With HSE06, we obtain for Ba₂RhPd (R3m) (remark: without LO-TO splitting) a highest phonon wavenumber at q = 0 (without LO–TO splitting) of 207 cm^-1.
With LDA, we obtain for In3Ga2AsSb4 (R3m) (remark: without LO-TO splitting) a highest phonon wavenumber at q = 0 (without LO–TO splitting) of 243 cm^-1.
With r²SCAN, we obtain for ordered Cs₀.₅Na₀.₅Br (R-3m) (at 3 GPa) (remark: without LO-TO splitting) a highest phonon wavenumber at q = 0 (without LO–TO splitting) of 182 cm^-1.
Calculations on ordered Cd₀.₂₅Zn₀.₂₅Hg₀.₅S₀.₂₅Te₀.₇₅ (Amm2) ((001) biaxial strain, ε = -1.6%) with PET-OMat-S (machine-learned potential) (remark: without LO-TO splitting) yield a highest phonon wavenumber at q = 0 (without LO–TO splitting) of 217 cm^-1.
Calculations on Ge₃Sn₃S₂Se₄ (P-3m1) with r²SCAN (remark: without LO-TO splitting) yield a highest phonon wavenumber at q = 0 (without LO–TO splitting) of 234 cm^-1.
With r²SCAN, we obtain for ordered Sc₀.₂Ga₀.₈N (I4/m) (remark: without LO-TO splitting) a highest phonon wavenumber at q = 0 (without LO–TO splitting) of 659 cm^-1.
Calculations on CaO₂ (C2/c) with r²SCAN (remark: without LO-TO splitting) yield a highest phonon wavenumber at q = 0 (without LO–TO splitting) of 893 cm^-1.
With PBEsol, we obtain for B₆Sb₅P (P31m) ([11-20], [0001] shear strain component = +3%) (remark: without LO-TO splitting) a highest phonon wavenumber at q = 0 (without LO–TO splitting) of 698 cm^-1.
Calculations on Sc₂RhNi (P4/mmm) with optB86b-vdW (remark: without LO-TO splitting) yield a highest phonon wavenumber at q = 0 (without LO–TO splitting) of 304 cm^-1.
Calculations on SnTe2 (R-3m) with rVV10 (remark: without LO-TO splitting) yield a highest phonon wavenumber at q = 0 (without LO–TO splitting) of 148 cm^-1.
Calculations on MgGa₂SiP₄ (I-42m) with PBEsol (remark: without LO-TO splitting) yield a highest phonon wavenumber at q = 0 (without LO–TO splitting) of 468 cm^-1.
Calculations on D022 VPt₃ ((100) biaxial strain, ε = +2%) with HSE06 (remark: without LO-TO splitting) yield a highest phonon wavenumber at q = 0 (without LO–TO splitting) of 206 cm^-1.
With PBEsol, we obtain for LuAu₄ (I4/mmm) (remark: without LO-TO splitting) a highest phonon wavenumber at q = 0 (without LO–TO splitting) of 182 cm^-1.
With SOGGA, we obtain for ordered Mg₀.₅Zn₀.₅BeS₂ (P-42m) (+2% (001) biaxial strain, out-of-plane dimension fixed) (remark: without LO-TO splitting) a highest phonon wavenumber at q = 0 (without LO–TO splitting) of 539 cm^-1.
With PBEsol, we obtain for In₄SbBi₃ (P-43m) (remark: without LO-TO splitting) a highest phonon wavenumber at q = 0 (without LO–TO splitting) of 158 cm^-1.
With PBEsol, we obtain for NaYOsH₆ (F-43m) (remark: without LO-TO splitting) a highest phonon wavenumber at q = 0 (without LO–TO splitting) of 1954 cm^-1.